Computed values

[HISS] Au₃In₄Bi₃ (space group P3m1, No. 156), Cu dopant on an Au site (next to 3 Au and 4 In), 1 in every 9 substituted: density of states within about 0.4 eV of the Fermi level = 0.340 states/eV per atom
[PBEsol] MoNi14Ga (space group P4/mmm), Cu substituting for Ni (site 1 of 5), 1 in 28: density of states within about 0.4 eV of the Fermi level = 1.323 states/eV per atom, spin polarisation near the Fermi level = -29.86 %, net spin moment of the cell = 7.404 μB, largest spin moment on one atom = 0.715 μB
[r²SCAN+SOC] Pt₉ZnIn₂ (space group P4/mmm, No. 123), Ga dopant on an In site, 1 in every 4 substituted: density of states within about 0.4 eV of the Fermi level = 0.693 states/eV per atom
[vdW-DF2] Zr₂PtGe₂ (space group P4/mbm, No. 127), neutral missing Pt atom, simulation box of 30 atoms (remark: doubtful: the average over energy may be far from the value at the Fermi level itself, and can even change the other way): density of states within about 0.4 eV of the Fermi level = 0.560 states/eV per atom
[SCAN+rVV10] Sc₂Ni₅Cu₅ (space group Pmmm, No. 47), La dopant on a Sc site (next to 10 Cu and 8 Ni), 1 in every 4 substituted: density of states within about 0.4 eV of the Fermi level = 0.655 states/eV per atom
[r²SCAN-L] Zr6AlTe2 (space group P31m), Se substituting for Te, 1 in 6: density of states within about 0.4 eV of the Fermi level = 0.753 states/eV per atom
[HSE06] Pd₂In (space group Pnma, No. 62), Pt dopant on a Pd site (site 1 of 2), 1 in every 16 substituted: density of states within about 0.4 eV of the Fermi level = 0.305 states/eV per atom
[r²SCAN+D3(BJ)] MgPtPdAg (space group Pmmm), neutral Ag vacancy, 32-atom cell: density of states within about 0.4 eV of the Fermi level = 0.372 states/eV per atom
[PBEsol] MgYAgCu (space group F-43m), neutral Ag vacancy, 32-atom cell: density of states within about 0.4 eV of the Fermi level = 0.665 states/eV per atom
[HSEsol] Sc₃Hf₃MnSe₂ (space group P6̄2m, No. 189): density of states within about 0.4 eV of the Fermi level = 0.740 states/eV per atom
[AM05] TiWPt₂Si₄ (space group P4/mmm, No. 123): density of states within about 0.4 eV of the Fermi level = 0.482 states/eV per atom
[vdW-DF-C09] IrO2 (space group P42/mnm): density of states within about 0.4 eV of the Fermi level = 0.477 states/eV per atom
[r2SCAN] Au₄In₄Sn₃Sb (space group P1, No. 1), neutral missing In atom (next to 4 Au, 3 In and 3 Sn), simulation box of 36 atoms: density of states within about 0.4 eV of the Fermi level = 0.365 states/eV per atom
[PBEsol+SOC] L12-ordered Fe₃Pt, Zn dopant on a Pt site, x_Zn = 25%: density of states within about 0.4 eV of the Fermi level = 1.198 states/eV per atom, net spin moment of the cell = 30.95 μB, largest spin moment on one atom = 2.497 μB, largest orbital moment on one atom, in size = 0.074 μB
[r2SCAN] CaY₃Si₈ (space group P4̄m2, No. 115), neutral missing Si atom (site 2 of 4), simulation box of 48 atoms: density of states within about 0.4 eV of the Fermi level = 0.321 states/eV per atom
[r²SCAN+SOC] CaPdIn (space group P31m): density of states within about 0.4 eV of the Fermi level = 0.468 states/eV per atom